Computed values

| Crystal | Case | Theory | Remark | Al 2p3/2 core ionization energy (relative to the vacuum level of the surface with no adsorbate, calibrated using one experimental peak) [eV] |
|---|---|---|---|---|
| bare (101̄0) face of AlN | surface Al atom (bonded to H and 3 N; 0.1 Å above the adsorbate-free surface's top heavy atom; one of 2 alike) beside reacted Si2H6 (split into H4Si2 (on N) and 2 × H (on Al)), surface coverage 1.08 nm⁻² | HSE06 ΔSCF on r2SCAN+rVV10 geometries | its lab check passed, but had no case like this; its calibration, in a metal, may not carry over; other products may be lower | 77.76 |
| clean α-Al₂O₃(0001) slab | surface Al atom (bonded to 3 O, and to O of the adsorbate; 0.5 Å above the adsorbate-free surface's top heavy atom) beside intact adsorbed HCHO, surface coverage 0.73 nm⁻² | PBEsol ΔSCF on r2SCAN+rVV10 geometries | its calibration, in a metal, may not carry over | 78.39 |